Simulation summary

* rhombohedral Sc6ReO12 in #148: r2SCAN shifted to the HSE06 gap refractive index at 589 nm (across c) 2.26, refractive index at 589 nm (along c) 2.24
* trigonal KLiIrCl6 in #163: r2SCAN+rVV10 shifted to the HSE06 gap refractive index at 589 nm (across c) 1.61, refractive index at 589 nm (along c) 1.89